First-principles data

crystal	symmetry	system	theory	energy of formation [eV]
Hf$_2$ZrCo$_2$Si$_3$	Cmcm	neutral V$_{Si}$ (next to 2 Co, 4 Hf and 3 Zr), 48-site supercell, all Δμ = 0 relative to the elemental phases	DFT (PBEsol)	4.25
YNiCuSi$_2$	I$\bar{4}$m2	neutral Cu$_{Ni}$, 25-site supercell, all Δμ = 0 relative to the elemental phases	PET-OMat-S (machine-learned potential)	0.57